GeSe2 in the amorphous state, reaction Se-Se + H2S → Se-SH + H-Se of one molecule with one Se-Se bond, at one 2.34 Å bond picked for a low transition state, with the attacked Se bonded to 1 Se and 1 Ge, and the leaving Se to 1 Se and 1 Ge at an angle of 102° to the bond by PBE0-D3(BJ) on r2SCAN+rVV10 geometries (remark: a learned potential made the glass) → computed HOMO–LUMO gap at Γ of the initial molecule-free cell 2.39 eV, computed E_g(Γ) of the cell in the reactant complex 2.40 eV, computed zone-centre energy gap of the cell at the reaction's saddle point 2.23 eV, computed supercell band gap at Γ in the product state 2.43 eV
GeO2 in the amorphous state, reaction Ge-O + HBr → Ge-Br + H-O of one molecule with one Ge-O bond, at one 1.74 Å bond picked as typical, with the attacked Ge bonded to 4 O, and the leaving O to 2 Ge at an angle of 127° to the bond by PBE0-D3(BJ) on r2SCAN+rVV10 geometries (remark: a learned potential made the glass) → computed HOMO–LUMO gap at Γ of the initial molecule-free cell 6.01 eV, computed E_g(Γ) of the cell in the reactant complex 4.80 eV
HfSiO4 in the amorphous state, reaction Hf-O + CH3OH → Hf-OCH3 + H-O of one molecule with one Hf-O bond, at one 1.98 Å bond picked for a low transition state, with the attacked Hf bonded to 6 O, and the leaving O to 1 Si and 1 Hf at an angle of 142° to the bond by PBE0-D3(BJ) on r2SCAN+rVV10 geometries (remark: a learned potential made the glass; the attacked bond doesn't fully break) → computed supercell band gap at Γ in the product state 6.82 eV
As2Se3 in the amorphous state, reaction As-Se + HF → As-F + H-Se of one molecule with one As-Se bond, at one 2.41 Å bond picked as typical, with the attacked As bonded to 3 Se, and the leaving Se to 2 As at an angle of 94° to the bond by r2SCAN+rVV10 (remark: a learned potential made the glass) → computed HOMO–LUMO gap at Γ of the initial molecule-free cell 1.42 eV, computed E_g(Γ) of the cell in the reactant complex 1.41 eV, computed supercell band gap at Γ in the product state 1.39 eV